Computed values

formula; symmetry; system; functional; remark; result
amorphous SiO2 with 4.1 OH/nm²; -; reaction O-H* + SiMe3(NC4H8) → O-SiMe3* + pyrrolidine (first ligand exchange), 1.45 nm² supercell; ωB97M-V//r²SCAN+rVV10; "r2SCAN+rVV10 missed its lab check on barriers; a barrierless path may exist; one patch of a glass that a learned potential made; the saddle covers only part of the step"; "activation barrier (from an intermediate) 0.42 eV; transition-state energy (relative to the separated reactants) -0.79 eV; reverse barrier (from the adsorbed products) 1.07 eV; overall barrier (largest rise from any state to a later one, desorption included) 0.88 eV"
a-InGaZnO (In:Ga:Zn = 1:3:6); -; O atom (bonded to 1 Ga and 2 Zn at 1.80 to 1.99 Å), no defects, quench #2; HSE06 on r²SCAN geometries; "such values missed their lab check; a learned potential made the glass"; quadrupole coupling C_Q of ¹⁷O 5.78 MHz
wolfram; Im-3m, No. 229; substitutional tin atom (Sn_W); DFT-r2SCAN; the same calculation in PBEsol missed its lab check; isotropic principal value of the elastic dipole (positive if it expands the crystal) 7.2 eV
amorphous In-Ga-Zn oxide (In:Ga:Zn = 2:1:1); -; "O atom (bonded to 3 In and 1 Ga; to 2 In and 1 Ga without the defect; 2.76 Å from the defect) at interstitial H (charge -1; as H on metal; nearest metals In at 1.9 Å, In at 2.0 Å, Ga at 3.2 Å, Ga at 3.3 Å and In at 3.3 Å)"; LAK on r²SCAN geometries; "such values missed their lab check; a learned potential made the glass; usually not the lowest form at this charge"; quadrupole coupling C_Q of ¹⁷O 2.98 MHz
ZnMe2 adsorbed on hydroxylated anatase TiO2(001), with 4.7 terminal OH per nm²; -; coverage 0.78 per nm², intact; r²SCAN+rVV10; "not checked against measurements; the real surface's reconstruction is left out"; adsorption energy (negative if bound) -0.61 eV
the gas-phase dissociation Co(OH)2 → Co(OH) + OH; -; -; B2GP-PLYP-D3(BJ)//ωB97X-D3(BJ); not checked against measurements; bond dissociation energy at 0 K 4.50 eV
gaseous MgFCl⁻; -; doublet, anion of: chlorofluoromagnesium; ωB97X-D3(BJ); -; "Hirshfeld charge on the Mg atom 0.02 e; Hirshfeld charge on the F atom -0.50 e; Hirshfeld charge on the Cl atom -0.52 e; Hirshfeld spin population on the Mg atom 0.91; Hirshfeld spin population on the F atom 0.03; Hirshfeld spin population on the Cl atom 0.06"
gaseous Nb(NMe2)4⁻; -; singlet, anion of: tetrakis(dimethylamido)niobium; ωB97X-D3(BJ); "a ground state's spin is unsure; the ion is at best metastable"; "Nb-N distance (center to ligand) 2.035 Å; smallest N-Nb-N angle 99 degrees; largest N-Nb-N angle 133 degrees"